DFT results

compound  symmetry  case  functional  remark  result  experiment
Hf3CuSi3As3  P4/nmm  -  r²SCAN  -  formation energy -0.7 eV/atom  -
NdNiGe3  Cmmm  -  r²SCAN  -  density 7.48 g/cm³; energy above competing phases 3 meV/atom; states at Fermi level 0.26 per eV per atom  -
La3Bi2Te3  P63/mcm  -  r2SCAN+rVV10  -  volume 33 Å³/atom  -
Sc2O2Se  P-3m1  temperature: 300  Boltzmann equation in r2SCAN+rVV10  -  mean lattice thermal conductivity in r2SCAN with dispersion forces at 300 K 13.6 W/(m K); lattice thermal conductivity in its worst direction at 300 K by the Boltzmann equation in r2SCAN 12.00 W/(m K); ratio of the best direction's lattice thermal conductivity to the worst's at 300 K by the Boltzmann equation in r2SCAN 1.20; mean width of the phonons, as a share of their frequency, at 300 K by the Boltzmann equation in r2SCAN 1.29 %; share of the lattice thermal conductivity that is tunnelling between modes at 300 K by the Boltzmann equation in r2SCAN 1.05 %  -
TiPt6Sn  I4/mmm  -  r²SCAN  -  density 17.68 g/cm³; energy above competing phases 28 meV/atom; cohesive energy 5.87 eV/atom; states at Fermi level 0.24 per eV per atom  -
C14 MgCo2  P63/mmc  double counting: fixed, bands: r2scan, kelvin: 600  r2SCAN+DMFT at 600 K with a fixed double counting  -  resistivity's change with a tenth of the assumed scattering rate 62 %  -
Tl4BaSe7  Pmn21  -  an independent-particle absorption spectrum (r2SCAN+rVV10, shifted to HSE06's gap)  by direct transitions alone, 0.16 eV above the indirect gap  photon energy at which absorption reaches 1 per μm 1.15 eV  -
Sr2Mn2OSe2F2  I4/mmm  (103) surface  r²SCAN  -  surface energy 0.7 J/m2  -
β-arsenic telluride  R-3m  -  HSE06  -  theoretical band gap 0.4 eV  As2Te3 (C2/m): band gap 1.0 eV (298 K)
SrCaF  P4/nmm  (102) surface  r²SCAN  -  surface energy 0.4 J/m2  -
monoclinic cupric oxide  -  -  r2SCAN+U  -  net magnetic moment 0.0 μB/atom  -
Ba3GeTe5  Pnma  temperature: 300  r2SCAN+rVV10  -  lattice thermal conductivity in its best direction at 300 K by the Boltzmann equation in r2SCAN 0.30 W/(m K); mean lattice thermal conductivity with one isotope of each element at 300 K by the Boltzmann equation in r2SCAN 0.29 W/(m K); share of the heat-carrying phonons' scattering that is by four-phonon collisions at 300 K by the Boltzmann equation in r2SCAN 16.6 %; free path beyond which half of the heat is carried at 300 K by the Boltzmann equation in r2SCAN 3.7 nm; lattice thermal conductivity along a at 300 K by the Boltzmann equation in r2SCAN 0.28 W/(m K); lattice thermal conductivity along b at 300 K by the Boltzmann equation in r2SCAN 0.29 W/(m K)  -
CsBaVO4  Pnma  -  r²SCAN  -  volume 18 Å³/atom  -
Cs4NbInP4  I222  temperature: 900, bands: hse06, carriers: holes, doping: 19  r2SCAN's bands fitted to HSE06's (with spin-orbit coupling)  -  band gap of the bands used, in HSE06 with spin-orbit coupling 1.57 eV  -
Zn2BeO3  Imm2  -  HSE06  -  formation energy -1.9 eV/atom  -
CdMoSeO6  P21212  -  r2SCAN+rVV10  -  net magnetic moment 0.0 μB/atom  -